SnClI (#62) | r2SCAN+rVV10 (remark: doubtful) | directionally averaged hole effective mass (harmonic mean) 0.644 m_e